Computed values

According to DFT-PBEsol, FeCo$_{2}$PtN (P4/mmm) (at 6 GPa) has a theoretical electronic band gap of 0.00 eV.